Computed values

Q: What does r²SCAN on HSE06 geometries give for the Hf_Al-Hf_Al associate in alpha-Al2O3 (charge 0, spin 1, about Ci symmetry, nucleus: Al with 6 O at 1.83 to 1.99 Å, 2.9 Å from the atom with the most spin, mean of 2 alike) (remark: the ground state is unsure; the isotropic part lacks core polarization)?
A: The ²⁷Al isotropic hyperfine coupling constant is 4.32 MHz and the ²⁷Al dipolar hyperfine coupling b (A∥ = a_iso + 2b) is 0.36 MHz.